Mg3O5W in No. 2, NSP calculation by r²SCAN+U => formation energy -2.52 eV per atom
InNY3 in No. 221, (110) surface plane by DFT-r2SCAN => vacuum work function 2.71 eV
Ba2LaAuO4(O2) in Pc by DFT-r2SCAN => shear modulus G 30 GPa, tensile modulus 78 GPa
CaSn(CO3)2 in R-3 by DFT-HSE06 => average volume per atom 13.3 Å³ per atom
PbRaSr2Te4 in No. 47, temperature: 600, bands: hse06, doping: 21 by Boltzmann transport at a constant relaxation time (r²SCAN's bands fitted to HSE06's, with spin-orbit coupling) => Seebeck coefficient at 600 K and a hole concentration of 10²¹ cm⁻³ in the constant relaxation time approximation 140 μV/K, hole transport effective mass at 600 K and a carrier density of 10²¹ cm⁻³ 1.10 mₑ, Fermi surface complexity factor at a hole concentration of 10²¹ cm⁻³ and 600 K 4.0, p-type power factor maximised over carrier concentration at 600 K for a 10 fs scattering time 52.9 μW/(cm K²), (S²σ)_max for hole doping along the highest-PF axis (CRTA, τ = 10 fs, T = 600 K) 61.1 μW/(cm K²), p-type PF_best/PF_worst at 600 K and the optimal doping for the best axis 1.3
Al3Ca2N19Zr14 in No. 160 by DFT-r2SCAN => shear modulus G 156 GPa, tensile modulus 381 GPa
LiLuMg18Se16S4 in P4/mmm by r²SCAN+rVV10 => average volume per atom 19.8 Å³ per atom
As2O8Te in No. 14 by r²SCAN+rVV10 => density 5.39 g/cm³, E_compound − E_competing phases 29 meV per atom, E_coh per atom 4.00 eV per atom